First-principles data

When the reaction pyridine → C5H4N* + H* (by C-H scission, on the surface's metal atoms) on bare TiN(100) (1.16 nm² cell, gas at 10 Pa) is calculated with transition-state theory on r2SCAN+rVV10 (remark: this method missed its lab check on sticking probabilities; its electronic state is in doubt), the Arrhenius activation energy referenced to the adsorbed state at 250 °C is 1.22 eV, the log10(A / s⁻¹) for the reaction from the adsorbed state at 250 °C is 14.2, the log10 of the first-order rate constant for reaction of the adsorbed species, in s⁻¹, at 250 °C is 2.5, the log10 kr (reverse reaction, kr in s⁻¹) at 250 °C is 6.9 and the log10 of the reactive uptake coefficient at 250 °C is -3.1.

We ran DD-RSH-CAM on the As_i defect in c-BN (remark: the guest may have taken a host atom's site) and found that its nearest-neighbour As–N distance, charge state +4 is 1.75 Å, its nearest-neighbour As–N distance, charge state +3 is 1.77 Å, its nearest-neighbour As–N distance, charge state +1 is 1.77 Å, its nearest-neighbour As–B distance, charge state 0 is 1.83 Å and its nearest-neighbour As–B distance, charge state -1 is 1.83 Å.

When an O atom (bonded to 2 In and 1 Ga; 4.00 Å from the defect) at interstitial H (charge +1; as a hydroxyl; nearest metals In at 2.6 Å, In at 2.6 Å, Ga at 2.8 Å, In at 2.8 Å and In at 3.2 Å) in non-crystalline In-Ga oxide of metal composition In:Ga = 3:1 is calculated with r2SCAN meta-GGA (remark: not checked against measurements; a learned potential made the glass; includes a lasting rearrangement of the glass; without the cell's charged background, about 0.2 eV higher per unit of positive charge; with the core hole its sign may differ), the O 1s XPS binding energy shift (initial-state approximation) referenced to the mean of all O sites in the defect-free film is 0.43 eV and the defect-induced initial-state shift in the O 1s binding energy of the same atom is 0.10 eV.

We ran HISS + transition-state theory with a kT/h prefactor on threefold-coordinated Si atom bonded to two Si and one O, close to the interface of HfO2/SiO2 on Si(001) (0.5 Å into the Si from interface 4, the lower (001) face of Si against SiO2, total charge +1, reaction: Si-H + H on an anion → bare Si + H2) (remark: one path at one site in one model; the reactants have a lower arrangement; the same calculation in HSE06 missed its lab check) and found that its order of magnitude, log10(k/s⁻¹), of the forward rate with zero-point vibrational energy correction at 125 °C is 2.0 and its order of magnitude, log10(k/s⁻¹), of the forward rate with zero-point vibrational energy correction at 400 °C is 6.7.

We ran rev-vdW-DF2 on Mo(CH3C(CH2)(CH3)N) on the Mo(321) surface and found that its net QTAIM charge on the adsorbate is -1.16 e, its change in work function due to adsorption of one adsorbate per 1.11 nm² is -0.49 eV and its highest harmonic vibrational frequency of the adsorbate is 3006 cm⁻¹.

We ran r2SCAN+rVV10 on HfCl4 adsorbed on a full inhibitor layer of ethanol (bound by EtOH + OH* → C2H5O* + H2O; 5.4 per nm²), less one molecule per cell, on a-Al2O3 slab with 7.2 surface OH per nm² (surface cell area 1.11 nm²) (remark: one patch of a glass that a learned potential made; the slab has a lower form) and found that its minimum interatomic distance between Hf of the adsorbed molecule and O of the inhibitor layer is 2.18 Å, its height of the precursor Hf atom above the topmost heavy atom of the undisturbed layer is 0.0 Å and its net Bader charge of the adsorbed molecule is -0.09 e.

We ran r2SCAN+SOC on RhP3 in Im-3 (r2SCAN structure) (remark: its Fermi surface is small, so slight doping could change this greatly) and found that its G/A (ballistic) across (001) is 0.0279 ×10¹⁵ S/m², its G/A (ballistic) across (110) is 0.0275 ×10¹⁵ S/m² and its G/A (ballistic) across (111) is 0.0278 ×10¹⁵ S/m².

When an O atom (bonded to 4 In; 3.45 Å from the defect) at an O vacancy holding one H (charge -1; as H on metal; the missing O was bonded to 3 In; nearest metals In at 1.5 Å, In at 2.1 Å, In at 2.4 Å, Zn at 2.4 Å and In at 3.6 Å) in amorphous In-Zn oxide (In:Zn = 2:1) is calculated with r2SCAN meta-GGA (remark: such values missed their lab check; a learned potential made the glass; it may ionize in a larger cell; metals trap two of the electrons, and in HSE06 such forms are almost never as stable as charge +1; includes a lasting rearrangement of the glass), the ¹⁷O quadrupolar coupling constant C_Q is -1.69 MHz and the η (EFG) is 0.69.

We ran r2SCAN meta-GGA on C on Si's site next to interstitial Cl in diamond cubic Si in Fd-3m (charge -1, Cs but nearly C3v symmetry, local vibrational mode: the 2nd highest of 3) and found that its ¹²C→¹³C isotope shift of the harmonic frequency for the defect's C atom is -22.4 cm⁻¹ and its ²⁸Si→³⁰Si isotope shift of the harmonic frequency for one Si atom 1.90 Å from the defect's C is -3.1 cm⁻¹.

We ran HSE06 hybrid DFT on V_O in Ru(0001)/a-HfO2/Ru(0001) (amorphous HfO2 region, 7.5 Å away from the last atomic plane of the electrode at interface 1, bonded to 3×Hf, 10.5×10¹³ cm⁻²) (remark: one site in one model; the defect moves or rebonds away from this site; run without spin) and found that its defect charge state in electronic equilibrium with the electrode is 2 e, its electrons donated by the defect to the electrode (Bader) is 0.75 and its shortest Hf···Hf distance across the vacancy site is 3.61 Å.

We ran GGA-PBEsol on strontium-doped ZrO2 in the polar Pca2_1 phase, Sr on 3.12% of cation sites with compensating V_O on 1.56% of O sites ((111) layer strained biaxially by 0%, random alloy modelled by a single Zr31SrO63 SQS, no domain walls, long axis as 1 and polarization direction as 3, fluorite taken as the nonpolar reference) (remark: not checked against measurements) and found that its elastic stiffness C44 is 78 GPa, its elastic stiffness C55 is 76 GPa and its elastic stiffness C66 is 108 GPa.

We ran optB88-vdW//rev-vdW-DF2 on CH3CH2CH2CH/RuAl(100) (Al-terminated) (remark: the same calculation in rev-vdW-DF2 missed its lab check) and found that its E_f (vs. CH4(g), H2(g)) is 2.75 eV.

When the N_Ga defect in GaN (charge +3, spin 1/2, about Cs symmetry, nucleus: Ga with 4 N at 1.94 to 1.96 Å, 4.73 Å from the atom with the most spin, mean of 2 alike) is calculated with PBEsol on HSE06 geometries, the integrated spin magnetization in the atom's Voronoi volume is 0.004 electrons.

We ran LAK ΔSCF on r2SCAN geometries on an O atom (bonded to 3 Al at 1.95 to 2.02 Å and 2 Mo at 2.41 to 2.50 Å; 2.7 Å from the defect's centre; 2.2 Å into the amorphous Al2O3 from the electrode's outer plane) at an O vacancy (1.2 Å outside the electrode's outer plane) in a stack of amorphous Al2O3 between Mo(110) electrodes with 6.2 more O per nm² (remark: atoms' shifts narrowly missed their lab check; one small model of the interface; the stack has a lower, rebuilt form; the shift's zero is unsure by a few tenths of an eV) and found that its O 1s core-level shift relative to the mean binding energy 3 to 5.5 Å from the metal in defect-free amorphous Al2O3 is -1.48 eV.

We ran r2SCAN+rVV10 on a perovskite (SrTiO3)_4 cell with 1 O missing and Zn occupying 1 of the Ti positions (most stable configuration found, fully relaxed, monoclinic Cm, pseudocubic a ≤ b ≤ c) (remark: not checked against measurements; its symmetry isn't settled) and found that its unit-cell edge length a is 3.901 Å, its cell parameter along the b axis is 3.919 Å, its c is 3.937 Å, its cell volume per formula unit is 60.18 Å3, its average cation–anion–cation bond angle between linked octahedra is 169.5 degrees and its maximum angular distortion of the unit cell from 90° is 0.3 degrees.

We ran GGA-PBEsol on ZnS in the B4 (wurtzite) structure (stress-free, single domain) (remark: not checked against measurements) and found that its d33 is 1.9 pm/V, its d31 is -1.3 pm/V, its d15 is -3.5 pm/V and its clamped-film piezoelectric coefficient d33,f along c is 1.13 pm/V.

When CH3N(CH3)CH2C(CH3)O adsorbed on the NiSi (010) facet terminated by nickel and silicon (b axis shortest, c axis longest) is calculated with r2SCAN+rVV10//rev-vdW-DF2 (remark: the same calculation in rev-vdW-DF2 missed its lab check), the ΔE_ads (negative for stable adsorption) is -3.40 eV and the formation energy (gas-phase reference states: CH4, H2O, NH3, H2) is 2.71 eV.

When gaseous OsI2 (name: osmium diiodide) is calculated with r2SCAN-D4//ωB97X-D3(BJ) (remark: not checked against measurements), the IP_vert is 8.29 eV, the adiabatic ionization energy is 8.26 eV and the electron affinity (adiabatic) is 2.84 eV.

When one Sn atom on free-standing monolayer 1H-MoS2 with a vacancy of one Mo and all its six S neighbours is calculated with r2SCAN+rVV10 (remark: not checked against measurements; the empty opening is metastable; the atom falls into the opening, which then holds it; leaving the opening costs more), the ΔE‡ for passage through the sheet, relative to the landing site is 0.00 eV.

When the Zn_Pt defect in Pt is calculated with RPBE (remark: the same calculation in PBEsol missed its lab check), the triply degenerate eigenvalue of the elastic dipole tensor (> 0 for dilatation of the crystal) is -2.4 eV.

When an O atom (neighbours Ga at 1.81 Å (which has 3 O), Ga at 1.86 Å (5 O), Zn at 2.00 Å (4 O); 3.15 Å from the defect) at an O vacancy (charge +1; the missing O was bonded to 2 Ga and 1 Zn; nearest metals Ga at 1.6 Å, Ga at 1.8 Å, Zn at 2.5 Å, Ga at 3.4 Å and Zn at 3.5 Å) in amorphous In-Ga-Zn-O (In:Ga:Zn = 1:3:6) is calculated with LAK on r2SCAN geometries (remark: a learned potential made the glass; this form is never the stable one in HSE06), the spin-up minus spin-down s-electron count in the atomic PAW sphere is 0.002 electrons and the l = 1 projected spin population in the atom's PAW augmentation sphere is 0.063 electrons.

When an O atom (bonded to 3 In and 1 Zn; 2.63 Å from the defect) at an O vacancy (charge 0; the missing O was bonded to 4 In; nearest metals In at 1.9 Å, In at 2.1 Å, In at 2.2 Å, In at 2.4 Å and Zn at 3.5 Å) in non-crystalline In-Zn oxide of metal composition In:Zn = 1:1 is calculated with LAK on r2SCAN geometries (remark: such values missed their lab check; a learned potential made the glass; it may ionize in a larger cell), the ¹⁷O quadrupolar coupling constant C_Q is 2.41 MHz.

When the reaction O-Ru(EtCp)* + O3 → O-Ru(EtCpO3)* (oxidant's insertion; following O-H* + Ru(EtCp)(dmpd) → O-Ru(EtCp)* + Hdmpd; the grafted Ru is bonded to one O and one OH of the surface; dmpd = 2,4-dimethylpentadienyl) on α-cristobalite SiO2(101) surface with a single-silanol density of 4.9 nm⁻² (1.63 nm² supercell) is calculated with rev-vdW-DF2//r2SCAN+rVV10 (remark: not checked against measurements; its electronic state is in doubt; the surface has already gained unpaired spins), the ΔE_ads before reaction (negative if bound) is -1.04 eV.

When the reaction CH3NH2* → CH2NH2* + H* on Al/Ni-terminated NiAl(110) is calculated with optB88-vdW//rev-vdW-DF2 (remark: the same calculation in rev-vdW-DF2 missed its lab check), the reaction barrier measured from the adsorbed reactant is 1.52 eV and the ETS relative to the gas-phase reactant is 0.41 eV.